Calculations on Ge2SiSe4Br4 [#17] with r²SCAN+rVV10 yield a bulk modulus B0 of 11 GPa. With DFT (r2SCAN), we obtain for CsK2Bi2ScO6 [#147] a bulk modulus B0 of 39 GPa.